Nb₁₆RbSi₄Te₁₆ [P4/m, tetragonal] / r²SCAN+rVV10 / magnetization M 0.00 μ_B/atom